Calculated properties

When As on the O site (site 7 of 7) in Mo$_2$Zn$_3$O$_9$ in No. 11 (1 in 18) is calculated with r²SCAN+rVV10, the cell spin magnetic moment is 1 μB and the largest single-site spin moment (m$_{max}$) is 0.364 μB. We ran r²SCAN+D3(BJ) on Cl on the O site in SrHOBr in No. 186 (1 in 8) and found that its cell spin magnetic moment is 1 μB. We ran DFT-r2SCAN on a neutral H vacancy in HInO2 in P213 (64-atom cell) and found that its cell spin magnetic moment is 1 μB and its largest single-site spin moment (m$_{max}$) is 0.552 μB. We ran r²SCAN+rVV10 on Sb on the Ca site in Lu$_2$CaO$_4$ in No. 63 (1 in 4) and found that its cell spin magnetic moment is 1 μB and its largest single-site spin moment (m$_{max}$) is 0.114 μB. When a neutral C vacancy in YC$_3$O$_6$H$_3$ in No. 160 (26-atom cell) is calculated with MVS, the cell spin magnetic moment is 2 μB and the largest single-site spin moment (m$_{max}$) is 1.165 μB. We ran DFT-PBEsol on Al substituting for Si (site 1 of 4) in Si in C2/m (2.08% Al) (remark: doubtful) and found that its cell spin magnetic moment is 0.172 μB and its largest single-site spin moment (m$_{max}$) is 0.014 μB. We ran DFT (LDA) on a neutral Tl vacancy in thallium tin trichloride (TlSnCl$_3$) in No. 161 (30-atom cell) (remark: doubtful: the moment doesn't fit the electron count, so bands are partly filled on this k-mesh) and found that its cell spin magnetic moment is 0.555 μB and its largest single-site spin moment (m$_{max}$) is 0.118 μB. When Si substituting for Al (next to 2 As and 2 P) in InAl3P2As2 in P-4m2 (1 in 12) is calculated with DFT-r2SCAN (remark: doubtful), the cell spin magnetic moment is 0.468 μB and the largest single-site spin moment (m$_{max}$) is 0.074 μB. When Sc substituting for Mo in scheelite-type SrMoO4 in I41/a (1 in 4) is calculated with PBEsol+SOC, the cell spin magnetic moment is 3 μB, the largest single-site spin moment (m$_{max}$) is 0.523 μB and the highest atom-resolved orbital moment m$_L$ in absolute value is 0.004 μB. When a neutral Os vacancy in OsRb$_2$F$_6$ in No. 225 (36-atom cell) is calculated with HSEsol, the cell spin magnetic moment is 8 μB and the largest single-site spin moment (m$_{max}$) is 1.716 μB. When As on the O site (next to 1 Te) in gamma-tellurium dioxide (1 in 16) is calculated with WC, the cell spin magnetic moment is 1 μB and the largest single-site spin moment (m$_{max}$) is 0.310 μB. When Ag substituting for Cu in Rb2CuCl2Br2 in P21/c (1 in 4) is calculated with DFT-HSE06 (remark: doubtful), the cell spin magnetic moment is 4 μB and the largest single-site spin moment (m$_{max}$) is 0.560 μB.